First-principles data

With r²SCAN, we obtain for the tetragonal InNi2Sc2 (100) surface (P4/mbm) (10.6 Å thick film) a mean distance to the nearest neighbour of 2.593 Å, a distance between the film's outermost nuclei of 9.260 Å and a shortest distance between two atoms of 2.506 Å.

Calculations on neutral antisite Ti on the Zn sublattice in orthorhombic ZnTiZr4 (Cmmm) (simulation box of 36 atoms) with HSE yield a density of states within about 0.4 eV of the Fermi level of 0.935 states/eV per atom.

Calculations on trigonal Mn2TiO6 (P-31m) with LDA (remark: not the ground state) yield a largest spin moment on one atom of 2.321 μB.

Calculations on an As-for-Cd substitution in monteponite (CdO) (1-in-16 replacement) with HSE yield a density of states within about 0.4 eV of the Fermi level of 0.043 states/eV per atom.

With r²SCAN+rVV10, we obtain for a Cl-for-Se substitution in orthorhombic Ga2SrSe2Te2 (Cccm) (1-in-8 replacement) (remark: doubtful: it includes the strain energy of another functional's geometry) a substitution energy of 0.1 eV.

With PET-OMAD-S (machine-learned potential), we obtain for monoclinic Pd2Pt8Rh (C2/m) a lowest optical phonon at the zone centre (negative if imaginary) of 83.89 cm⁻¹.

Calculations on a neutral Al vacancy (site 2 of 2) in Ga6Al2P5Sb3 (R3m) (48-atom cell) with r²SCAN yield a calculated gap between filled and empty levels of 0.000 eV.

Calculations on the (100) surface of In4GaAsSb4 (I-4m2) (4.5 Å film) with r²SCAN yield an ionization energy of 5.0 eV.

Calculations on the tetragonal Pt2YMg4 (001) surface (P42/mnm) (8.9 Å thick film) with vdW-DF (remark: doubtful) yield a density of states within about 0.2 eV of the Fermi level of 0.506 states/eV per atom.

With r²SCAN+rVV10, we obtain for a Co-for-Ti substitution in TiO2-II (doped with 6.25% cobalt) (remark: doubtful: the run may have ended in a false, metastable or unconverged electronic or spin state) a net spin moment of the cell of 5 μB and a largest spin moment on one atom of 3.152 μB.

Calculations on the orthorhombic RhRu3 (100) surface (Imm2) (8.1 Å thick film) with SOGGA yield a density of states within about 0.2 eV of the Fermi level of 1.542 states/eV per atom.

Calculations on N substituting for S (site 2 of 3) in a sheet of HfPt2S3Se3 (1 in 9) with r²SCAN+rVV10 yield a substitution energy of 3.3 eV.

With TM, we obtain for a Nb-for-Hf substitution (next to 12 Al, 1 Hf and 3 Ti) in rhombohedral ordered Hf0.75Ti0.25Al2 (R3m) (1-in-12 replacement) a density of states within about 0.4 eV of the Fermi level of 0.444 states/eV per atom.

With r²SCAN, we obtain for rhombohedral BiMg2N (R-3m) a volume of 18 Å³/atom.

Calculations on an Ag-for-Po substitution in cubic PoSe3 (Im-3m) (1-in-16 replacement) with LDA (remark: doubtful: the cell isn't fully relaxed) yield a density of states within about 0.4 eV of the Fermi level of 0.421 states/eV per atom.

With HSE06+D3, we obtain for a sheet of InSbSe (Pm) (1 layer) (remark: doubtful) an electron affinity of 3.6 eV.

With r²SCAN-L, we obtain for a Cu-for-Rh substitution in A15 RhCr3 (1-in-8 replacement) a density of states within about 0.4 eV of the Fermi level of 1.384 states/eV per atom.

With vdW-DF2, we obtain for a Si-for-P substitution in CrVO4-type PVO4 (Cmcm) (1-in-6 replacement) (remark: not the ground state) a net spin moment of the cell of 11 μB and a largest spin moment on one atom of 1.796 μB.

With PBEsol+DMFT, we obtain for the (110) surface of L10 FeNi (P4/mmm) (7.0 Å film) a largest lasting moment of a d shell in the paramagnet of 2.673 μB and a largest instantaneous moment of a d shell of 2.838 μB.

Calculations on the (110) surface of YSc2Ni3 (P4/mmm) (4.5 Å film) with r²SCAN yield a work function of 3.1 eV.

With r²SCAN+rVV10, we obtain for a neutral Se vacancy (next to 3 Ge) in ScGeSbSe4 (R3m) (28-atom cell, from the pure elements) a defect formation energy of 2.8 eV.

Calculations on tetragonal ordered Si1.5Ge0.5C (P-4m2) with LDA yield a density of states within about 0.4 eV of the Fermi level of 0.164 states/eV per atom.

With r²SCAN, we obtain for the (11-20) surface of RbK4CuSb2 (R-3m) (11.8 Å film) a surface energy of 0.3 J/m2.

Calculations on the tetragonal ordered Mg2.5Zn0.5Ga2 (110) surface (P4/mmm) (7.0 Å thick film) with r²SCAN+SOC (remark: doubtful: the cells may differ in a second way, such as a distortion that only some of them made, so their differences needn't come from the stated change) yield a work function of 4.0 eV.

With DD-RSH-CAM, we obtain for an Au-for-Mn substitution in orthorhombic HMnNiO3 (Cmc21) (1-in-4 replacement) a calculated widest gap near the Fermi level of 4.017 eV, a calculated gap between filled and empty levels of 4.017 eV, a net spin moment of the cell of 4 μB and a largest spin moment on one atom of 3.577 μB.

Calculations on a Mo-for-vanadium substitution (site 1 of 9) in triclinic V9Te8 (P1) (1-in-18 replacement) with r²SCAN+D3(BJ)-ATM (remark: doubtful: it includes the strain energy of another functional's geometry) yield a substitution energy of 0.5 eV.

With N12, we obtain for rhombohedral HgCd3S2Se2 (R3m) a hole mass (harmonic mean over directions) of 0.143 m_e.

Calculations on a neutral native Zn interstitial in monoclinic Zn3SbI3 (Pm) (28-atom host supercell, chemical potentials taken from the elemental phases) with HSE (remark: doubtful: it includes the strain energy of another functional's geometry) yield a defect formation energy of 1.7 eV.

With r²SCAN, we obtain for triclinic Pt4Rb2Se3S3 (P1) an energy of mixing from RbPt2Se3 and RbPt2S3 in the R-3m structure of 3.357 meV/atom.

Calculations on a Mo-for-Ti substitution in cubic Rh3Ti (Pm-3m) (1-in-8 replacement) with HSE12s yield a density of states within about 0.4 eV of the Fermi level of 0.487 states/eV per atom.

Calculations on Zn substituting for Fe in Zr3Fe (P4/mmm) (1 in 8) with r²SCAN (remark: doubtful) yield a substitution energy of -0.6 eV.

With BEEF-vdW, we obtain for the (001) surface of ScIrGa2 (P21/m) (4.8 Å film) a work function of 4.2 eV.